When ZnInGaAsPS (Cm) (donors: 5, acceptors: 5, bias: 0.3) is calculated with Kwant, on bands from HSE06 with spin-orbit coupling, the reverse tunneling current at VR = 0.3 V is 4 log₁₀ of A/cm², the zero-bias tunnelling resistance-area product R0A is -3.6 log₁₀ of Ω cm² and the tunnel diode peak current density JP is 1.9 log₁₀ of A/cm².
We ran Kwant, on bands from HSE06 with spin-orbit coupling on Rb2NaCaBiSe (P4/nmm) (donors: 10, acceptors: 10, bias: 0.3) and found that its reverse tunneling current at VR = 0.3 V is 4.8 log₁₀ of A/cm², its zero-bias tunnelling resistance-area product R0A is -4.2 log₁₀ of Ω cm² and its tunnel diode peak current density JP is 2.4 log₁₀ of A/cm².
We ran Kwant, on bands from HSE06 with spin-orbit coupling on CdAlSbSe (Pmn21) (donors: 5, acceptors: 5, bias: 0.3) and found that its reverse tunneling current at VR = 0.3 V is 4.7 log₁₀ of A/cm², its zero-bias tunnelling resistance-area product R0A is -4.6 log₁₀ of Ω cm² and its tunnel diode peak current density JP is 3.1 log₁₀ of A/cm².
We ran Kwant, on bands from HSE06 with spin-orbit coupling on In2Ga2GeSiAs3P (Cm) (donors: 10, acceptors: 10, bias: 0.3) and found that its reverse tunneling current at VR = 0.3 V is 6.4 log₁₀ of A/cm², its zero-bias tunnelling resistance-area product R0A is -6.6 log₁₀ of Ω cm² and its tunnel diode peak current density JP is 5.4 log₁₀ of A/cm².
When InGaAsP (I212121) (donors: 5, acceptors: 5, bias: 0.3) is calculated with Kwant, on bands from HSE06 with spin-orbit coupling, the reverse tunneling current at VR = 0.3 V is 4.9 log₁₀ of A/cm², the zero-bias tunnelling resistance-area product R0A is -4.8 log₁₀ of Ω cm² and the tunnel diode peak current density JP is 3.4 log₁₀ of A/cm².